At the r2SCAN+rVV10 level, Fr₄SrCdTe₄ in I222, #23 shows a magnetic moment per atom of 0.0 μB per atom.
According to r2SCAN meta-GGA, SrTiO₃ in C2/c, #15 has a magnetic moment per atom of 0.0 μB per atom.
According to r2SCAN meta-GGA, YSiB in P6̄m2, #187 has a magnetic moment per atom of 0.0 μB per atom.
At the r2SCAN+rVV10 level, V₃Tc₃MnRu in R3̄m, #166 shows a magnetic moment per atom of 0.4 μB per atom.
According to HSE06 hybrid DFT, BeMnAl₂O₆ in Pna2₁, #33 has a magnetic moment per atom of 0.0 μB per atom.
At the r2SCAN meta-GGA level, BaGa12O19 in P63mc shows a magnetic moment per atom of 0.0 μB per atom.
At the r2SCAN meta-GGA level, Mn₂SnGe in Imm2, #44 shows a magnetic moment per atom of 0.0 μB per atom.
At the OFR2 level, L10 FePd shows a magnetic moment per atom of 1.7 μB per atom. Measurements on FePd (disordered fcc, Fm-3m) find a saturation moment per atom of 1.5 μB (298 K, atomically disordered).
According to r2SCAN meta-GGA, Ga₂C in P2/m, #10 has a magnetic moment per atom of 0.0 μB per atom.
According to r2SCAN meta-GGA, Rb₅ZnGeBr₃ in P6̄2m, #189 has a magnetic moment per atom of 0.0 μB per atom.
At the r2SCAN meta-GGA level, Zr₂TaFe₆ in P3̄m1, #164 shows a magnetic moment per atom of 1.3 μB per atom.
According to r2SCAN meta-GGA, BaSrCu₂S₃ in Pmmm, #47 has a magnetic moment per atom of 0.0 μB per atom.
At the HSEsol level, ZnSb2Te4 in Fd-3m shows a magnetic moment per atom of 0.0 μB per atom.
According to r2SCAN meta-GGA, Cu2NbO4F in C2 has a magnetic moment per atom of 0.0 μB per atom.
According to r2SCAN+U+rVV10, Bi₂FeO₅ in P2₁, #4 has a magnetic moment per atom of 0.0 μB per atom.
At the r2SCAN+rVV10 level, AuScTe3 in Pnma shows a magnetic moment per atom of 0.0 μB per atom.